DFT results

α-AuTi; DFT (r2SCAN); share of the equilibrium shape on {001} 17.9 %
GeV₇ (Pm3̄, #200); DFT (PBEsol); volume 13.0 Å³ per atom
AlLa₂Pt₆ (R3̄m, #166); DFT (r2SCAN); shear modulus 55 GPa; Young's modulus 149 GPa
NaSrP (P-62m); DFT (r2SCAN); energy of formation -0.99 eV per atom
S₃Ta₂ (P2₁/m, #11), (101̄) slab; DFT (r2SCAN); work function 4.56 eV
Bi₂OS₂ (C2/m, #12); r2SCAN+D4; exfoliation energy 24.8 meV/Å²; exfoliation energy without the dispersion term 12.13 meV/Å²
Sc₂Si (I4/mcm, #140); DFT (r2SCAN); energy of formation -0.60 eV per atom
Ge₇Te₁₆W (I4̄, #82); r2SCAN+rVV10; shear modulus 12 GPa; Young's modulus 29 GPa
BrCl₂K₃ (P3̄m1, #164); DFT (r2SCAN); energy of formation -2.15 eV per atom
Ta11PdSi24 (C2); DFT (r2SCAN); volume 14.4 Å³ per atom
BeHg₂Te₃ (Cmc2₁, #36), (110) slab; DFT (r2SCAN); surface energy 0.17 J/m²
orthorhombic Cu₂S₄SiZn; an optimally tuned hybrid (PBE-based); tuned share of exact exchange at short range 25.4 %; spread of the Wannier function that it's tuned on 3.82 Å²
Ga2SnTe (I-42d); DFT (r2SCAN); volume 29.9 Å³ per atom
InTe3 (Cmcm), (041) surface; r2SCAN+rVV10; work function 5.27 eV
Sb₂Sc (I4/mcm, #140); DFT (r2SCAN); energy of formation -0.59 eV per atom
Si₂Y₃ (P4/mbm, #127), (221) slab; DFT (r2SCAN); work function 3.33 eV